First-principles data

GdLaO₂ [R3̄m] by DFT-r2SCAN => ρ 8.55 g cm⁻³, formation energy ΔE_cp relative to the most competing phases 32 meV atom⁻¹, cohesive energy E_c 6.47 eV per atom, density of states at the Fermi level 0.29 per eV per atom
ordered Sr₀.₅Ca₀.₅CO₃ [Pmc2₁] by DFT-r2SCAN => net magnetization 0.00 μ_B/atom
Ru₄MnHf₅ [P4/mmm] by derived from VASP (r2SCAN) and from the RPA on formation and cohesion (on r2SCAN's orbitals) => RPA formation energy minus that of the density functional 0.02 eV per atom
ordered Ga₀.₅Al₀.₅As₀.₅P₀.₅ [Cc] by AFQMC on cohesion (with the RPA's size correction) => E_coh (AFQMC) 3.82 eV per atom, fraction of the cohesive energy due to electron correlation 43 %
B-phase vanadium(IV) oxide by DFT-r2SCAN => shear modulus μ 65 GPa, Young's modulus E 173 GPa
Mo₂Ca₃O₇ [Cmc2₁] by DFT-r2SCAN => incompressibility 157 GPa
Zn₂Mo₃N [P4₁32] by r2SCANh => ρ 9.32 g cm⁻³, formation energy ΔE_cp relative to the most competing phases 43 meV atom⁻¹
Ni₈Mg₃U [R3m] by DFT-r2SCAN => formation energy -0.21 eV per atom
PdAg4Au4 [I4/mmm], (110) surface by DFT-r2SCAN => E_vac − E_F 4.54 eV
cubic perovskite cesium calcium tribromide by r2SCAN+rVV10 => formation energy -2.25 eV per atom
NbCu₂KS₄ [Ama2] by r2SCAN+rVV10 => shear modulus μ 13 GPa, Young's modulus E 34 GPa
V₃CuO₈ [P1̄] by r2SCAN+U => computed minimum direct band gap 1.19 eV